formula, case, method, remark, desorption energy of both gaseous products [eV]
"hydroxylated tetragonal SrTiO3(001), SrO-ended, with 3.3 OH that bridge two Sr and 3.3 lattice OH per nm²", "etch step *Ti + *OH + HF(g) + NH3(g) → *Ti-F + H2O(g) + NH3(g) (HF turning OH into H2O, with NH3 as the proton's relay, with its F going to Ti), 1.21 nm² cell", HSE06-D3(BJ)//r²SCAN+rVV10, "not checked against measurements; a better way to the gas may need less; the surface is metastable, as it has a lower form", 1.43